Calculated properties

DFT-PBEsol predicts that NiCo2Ru (Cm) ((010)-plane biaxial strain: +4.5%, cell clamped out of plane) has an average nearest-neighbour interatomic distance of 2.509 Å, a min. Co–1NN distance of 2.509 Å and a maximum first-shell Co–neighbour separation r_max of 2.638 Å. DFT-r2SCAN predicts that RbH3Cu2S2O10 (C2/m) (with the lattice vectors of KH3Cu2S2O10) has an average nearest-neighbour interatomic distance of 1.469 Å and an average Rb-site bond length (8 nearest neighbors) of 2.771 Å. DFT-r2SCAN gives In2Pd2AgAu (P3m1) ((0001)-plane biaxial strain: +3%, cell clamped out of plane) an average nearest-neighbour interatomic distance of 2.832 Å, a min. Pd–1NN distance of 2.817 Å and a maximum first-shell Pd–neighbour separation r_max of 3.443 Å. DFT-r2SCAN gives GaNbO4 (C2/m) (+4.5% biaxial strain in the (001) plane, other dimensions held) an average nearest-neighbour interatomic distance of 1.920 Å, a min. Nb–1NN distance of 1.813 Å and a maximum first-shell Nb–neighbour separation r_max of 2.328 Å. DFT-r2SCAN gives Ni4PdPtRu2 (Pmm2) ((010)-plane biaxial strain: +2%, cell clamped out of plane) an average nearest-neighbour interatomic distance of 2.580 Å, a min. Ni–1NN distance of 2.527 Å and a maximum first-shell Ni–neighbour separation r_max of 2.727 Å. DFT-r2SCAN gives ScCo2O6 (P-31m) (with the lattice vectors of Co2BiO6) an average nearest-neighbour interatomic distance of 1.897 Å and an average Sc-site bond length (6 nearest neighbors) of 2.179 Å. DFT-r2SCAN gives Hf2La2SiO9 (C2/m) (with the lattice vectors of La2Ti2SiO9) an average nearest-neighbour interatomic distance of 1.894 Å and an average Hf-site bond length (6 nearest neighbors) of 2.027 Å. DFT-r2SCAN gives a sheet of zirconium disulphide (with the lattice vectors of SnS2) an average nearest-neighbour interatomic distance of 2.565 Å, an out-of-plane distance between the outermost atoms of 2.892 Å and an average Zr-site bond length (6 nearest neighbors) of 2.565 Å. DFT-r2SCAN gives BiNiRhSrSb (P4/nmm) (shear strain of +6.75% between the [100] and [001] directions) an average nearest-neighbour interatomic distance of 2.709 Å, a min. Bi–1NN distance of 2.652 Å and a maximum first-shell Bi–neighbour separation r_max of 2.736 Å. DFT-HSE06 gives spinel zinc gallium oxide (+1.6% [001] uniaxial strain, lateral dimensions fixed) an average nearest-neighbour interatomic distance of 1.995 Å, a min. Zn–1NN distance of 1.995 Å and a maximum first-shell Zn–neighbour separation r_max of 1.995 Å. DFT-r2SCAN predicts that Sc3SnO2 (P63/mmc) (+1.5% shear strain between [0001] and [1-100]) has an average nearest-neighbour interatomic distance of 2.361 Å, a min. Sn–1NN distance of 2.985 Å and a maximum first-shell Sn–neighbour separation r_max of 3.219 Å. DFT-PBEsol predicts that Ti2Co (I4/mmm) (+2.4% uniaxial strain along [110], other dimensions held) has an average nearest-neighbour interatomic distance of 2.554 Å, a min. Ti–1NN distance of 2.554 Å and a maximum first-shell Ti–neighbour separation r_max of 3.257 Å.